Simulation summary

With r2SCAN+rVV10, we obtain for a-Ge<sub>45</sub>Sb<sub>11</sub>Se<sub>29</sub>Te<sub>15</sub> (remark: a learned potential made the glass) a mass density (ρ) of 5.222 g/cc, a Young's modulus of 34.095 GPa, an average atomic coordination of 3.047, a mean bond length of 2.585 Å and a formation energy per atom (E<sub>form</sub>) of -0.032 eV atom⁻¹.
Calculations on B<sub>12</sub>Co<sub>38</sub>Fe<sub>50</sub> metallic glass with r2SCAN meta-GGA (remark: a learned potential made the glass) yield a mass density (ρ) of 7.91 g/cc.